DFT results

[rev-vdW-DF2] Al(CH₃)₂ on Cu(111): sum of net atomic Bader charges over the adsorbate = 0.52 e, ΔWF on adsorption, 0.9 nm² per adsorbate = -0.22 eV, highest adsorbate normal-mode frequency (harmonic approximation) = 3003 cm⁻¹
[transition-state theory on ωB97M-V//r²SCAN+rVV10] amorphous SiO2 with 4.1 OH per nm², reaction O-H* + Si(OMe)4 → O-Si(OMe)3* + MeOH (first ligand exchange), 1.45 nm² cell (remark: r2SCAN+rVV10 missed its lab check on barriers; a higher saddle may lie on the way; one patch of a glass that a learned potential made): log k (base 10, s⁻¹) referenced to the adsorbed state, T = 100 °C = -5.4, log k (base 10, s⁻¹) referenced to the adsorbed state, T = 200 °C = -1.7, log k (base 10, s⁻¹) referenced to the adsorbed state, T = 300 °C = 0.7, log k (base 10, s⁻¹) referenced to the adsorbed state, T = 400 °C = 2.4
[r2SCAN meta-GGA] amorphous InGaZnO₄ quenched at 270 K/ps, O atom (bonded to 1 In, 1 Ga and 1 Zn; 3.31 Å from the defect) at interstitial H (charge -1; as H on metal; nearest metals Ga at 1.6 Å, Ga at 2.0 Å, In at 2.6 Å, Zn at 3.5 Å and Zn at 3.5 Å) (remark: such values missed their lab check; a learned potential made the glass; usually not the lowest form at this charge): electric quadrupole coupling constant C_Q of the O-17 nucleus = -4.30 MHz, EFG tensor asymmetry = 0.67
[CCSD(T)//ωB97X-D3(BJ)] the gas-phase ligand exchange ScCl3 + Al(CH3)3 → Sc(CH3)Cl2 + Al(CH3)2Cl (remark: not checked against measurements): heat of reaction ΔH at 298 K = 45.4 kJ mol⁻¹
[harmonic transition-state theory on RPBE//rev-vdW-DF2] Al(C₂H₅)I₂* → Al(C₂H₅)I* + I* on Al/Sc-terminated Al₃Sc(111): log₁₀ of the forward rate constant k_f (s⁻¹) at 200 °C = 11.5, log₁₀ of the forward rate constant k_f (s⁻¹) at 300 °C = 11.7, log₁₀ of the forward rate constant k_f (s⁻¹) at 400 °C = 11.8, log10(k_rev/s⁻¹) at 300 °C, per site at unit coverages = 9.7, log10 of the probability of reaction per surface impingement from the gas at 300 °C = 0.0
[RPBE on rescaled rev-vdW-DF2 geometries] O diffusion into the Ir(111) surface, 10.3 oxygen adatoms per square nanometer (6 per cell), all left on the surface but the most weakly bound, which moves from its best surface site to its best buried site no deeper than 2.15 Å (remark: not checked against measurements; the saddle leads to a state with a displaced host atom): effective barrier for the overall process, ZPE not included = 2.22 eV
[PBEsol on HSE06 geometries] 3C-SiC (space group No. 216), defect pair of a C vacancy and a Si vacancy, 3C polytype, charge -1, spin 1/2, about Cs symmetry, nucleus: Si with 4 C at 1.88 to 1.89 Å, 4.62 Å from the atom with the most spin (remark: the isotropic part lacks core polarization): ²⁹Si Fermi contact term = -4.75 MHz, anisotropic HF interaction constant b for ²⁹Si (defined by A∥ = a + 2b) = -0.86 MHz
[r²SCAN on r²SCAN+rVV10 geometries] fluorinated β-Ga2O3(010), with 2.9 terminal F and 8.7 bridging F per nm², surface Ga atom (bonded to 2 F and 3 O; 1.6 Å below the surface's top heavy atom; one of 4 alike) (remark: the surface is metastable, as it has a lower form): Bader atomic charge q(Ga) in the electronic ground state = 2.02 e, Bader atomic charge q(Ga) in the core-hole final state, hole charge counted = 2.44 e
[r²SCAN+rVV10] TiN(100) (clean surface), MoCl5 adsorbed on a full inhibitor layer of methanethiol (bound by MeSH → CH3S* + ½ H2; 6.2 per nm²), less one molecule per cell,, 1.78 nm² surface unit cell (remark: not checked against measurements; it binds more strongly between the inhibitors; its electronic state is in doubt; the adsorbed precursor is ionized, so this holds only at about one per cell): energy change on adsorption of the intact molecule (negative if bound) = -1.52 eV
[r2SCAN meta-GGA] amorphous In-Zn oxide (In:Zn = 1:5), O atom (bonded to 1 In and 3 Zn; 3.27 Å from the defect) at an O vacancy (charge +2; the missing O was bonded to 3 In; nearest metals In at 2.1 Å, In at 2.3 Å, In at 2.9 Å, Zn at 2.9 Å and Zn at 3.1 Å) (remark: not checked against measurements; a learned potential made the glass; includes a lasting rearrangement of the glass; without the cell's charged background, about 0.2 eV higher per unit of positive charge; with the core hole its sign may differ): initial-state contribution to the O 1s binding energy shift from the average over O atoms in the defect-free film = 0.20 eV, initial-state oxygen 1s core-electron binding energy minus that of the same atom without the defect = -0.08 eV
[r²SCAN+rVV10] monoclinic ZrO₂ (P21/c) alloyed with Ce at 12.5% of the metal sites, lattice-matched to the polar phase's (001) plane under -2% biaxial strain, own minimum-energy orientation, cation disorder from a single Zr₂₈Ce₄O₆₄ SQS (remark: the monoclinic phase is strongly distorted): mean Bader charge on Ce atoms = 2.41 e, mean Bader charge on Zr atoms = 2.68 e, mean Bader charge on O atoms = -1.32 e
[r2SCAN meta-GGA] a-In–Ga–Zn–O with cation ratio In:Ga:Zn = 4:1:1, nearest metal to an H on metal at an O vacancy holding two H (charge 0) (remark: such values missed their lab check, which had only other elements; a learned potential made the glass; most sites include a lasting rearrangement of the glass): mean absolute nuclear quadrupole coupling constant C_Q of indium-115 across 5 sites where that atom is indium = 195 MHz, lower end of the range of ¹¹⁵In C_Q magnitudes at 5 indium sites = 75 MHz, ¹¹⁵In nuclear quadrupole coupling constant C_Q (absolute value, maximum over 5 indium sites) = 259 MHz, SD (1σ) of abs(C_Q) for ¹¹⁵In over 5 In sites = 71 MHz